We ran detailed balance with unit sticking on rev-vdW-DF2 on C6H6 on the (10-11) surface of ruthenium (remark: this method missed its lab check on binding energies) and found that its log10(k_des/s⁻¹) at 200 °C is -11.5, its log10(k_des/s⁻¹) at 300 °C is -6.5 and its log10(k_des/s⁻¹) at 400 °C is -3.0.
We ran detailed balance with unit sticking on RPBE//rev-vdW-DF2 on CH3NH2 on the (111) surface of molybdenum (remark: the same calculation in rev-vdW-DF2 missed its lab check on binding energies) and found that its log10(k_des/s⁻¹) at 200 °C is 9.1, its log10(k_des/s⁻¹) at 300 °C is 10.3 and its log10(k_des/s⁻¹) at 400 °C is 11.0.
When SiF3I* on Si-terminated t-MoSi2(112) is calculated with detailed balance with unit sticking on optB88-vdW//rev-vdW-DF2 (remark: the same calculation in rev-vdW-DF2 missed its lab check on binding energies), the log10(k_des/s⁻¹) at 200 °C is 11.9, the log10(k_des/s⁻¹) at 300 °C is 12.5 and the log10(k_des/s⁻¹) at 400 °C is 12.9.
When Rh(CH2CHCH2)3 on the (111) surface of rhodium is calculated with detailed balance with unit sticking on rev-vdW-DF2 (remark: this method missed its lab check on binding energies), the log10(k_des/s⁻¹) at 200 °C is 4.0, the log10(k_des/s⁻¹) at 300 °C is 6.3 and the log10(k_des/s⁻¹) at 400 °C is 7.9.
We ran detailed balance with unit sticking on rev-vdW-DF2 on adsorbed cyclo-CH(CH2CH3)CH2CH2CH2CH2 on the (111) surface of iridium (remark: this method missed its lab check on binding energies) and found that its log10(k_des/s⁻¹) at 200 °C is 7.6, its log10(k_des/s⁻¹) at 300 °C is 9.3 and its log10(k_des/s⁻¹) at 400 °C is 10.4.